DFT results

ordered Mg1.5Zn0.5In in P4/mmm, no. 123, neutral Mg-on-In antisite, 24-atom supercell; r²SCAN; mean outward shift of the defect site's first shell of neighbours: 0.000 Å; largest shift of a host atom: 0.024 Å
ordered Sn0.125Ge0.625Si0.25 in I-4, no. 82; r²SCAN; lattice constant a: 5.721 Å; lattice constant c: 11.41 Å; density: 4.786 g/cm³; mean distance to the nearest neighbour: 2.438 Å; mean distance from Ge to its 4 nearest neighbours: 2.478 Å
CaPdZn11 in P-1, no. 2, neutral Zn vacancy defect (site 6 of 7), 26-atom supercell, elemental reference states; OFR2 (remark: doubtful: it includes the strain energy of another functional's geometry); defect formation energy: 0.83 eV
CrRh in P4/mmm, no. 123, (1 1 0)-oriented surface, thickness t = 9.2 Å; HSE; calculated band gap: 0.00 eV
KLiS in P63/mmc, no. 194; BEEF-vdW; volume: 23.5 Å³/atom
TiSi2 in P3212, no. 153, Cr-on-Si substitution, sublattice concentration 1/18; r²SCAN; lattice constant a: 4.703 Å; lattice constant c: 6.574 Å; mean distance from the doped site to its 10 nearest neighbours: 2.647 Å; change in volume per atom: 0.007 %
AlB2-type ZrB2, P-on-B substitution, sublattice concentration 1/16; r²SCAN; lattice constant a: 3.192 Å; lattice constant c: 3.591 Å; mean distance from the doped site to its 3 nearest neighbours: 1.957 Å; change in volume per atom: 2.687 %
PdNi4, (100) thin film, approximately 7 Å thick, {211} in cubic notation, with cobalt replacing the outermost nickel; GGA-PBEsol; calculated band gap: 0.00 eV
YCu3Ga2 in Cmmm, Zn substituting for Cu (8-fold site), 1 in 18; GGA-PBEsol; density of states within about 0.4 eV of the Fermi level: 0.352 states/eV per atom
IrPt5Pd4Si5 in C2, far pair; HSE (remark: doubtful: it includes the strain energy of another functional's geometry); interaction energy of the pair (negative for attraction): -0.252 eV
K2PbO3 in Cmc21, no. 36, N-on-O substitution (next to 2 Pb), sublattice concentration 1/18; HSE; lattice constant a: 10.72 Å; lattice constant b: 7.029 Å; lattice constant c: 6.006 Å; mean distance from the doped site to its 2 nearest neighbours: 2.242 Å; change in volume per atom: 0.868 %
Rb2LiCdF6 in Fm-3m, no. 225; HSE; density of states within about 0.4 eV of the Fermi level: 0.434 states/eV per atom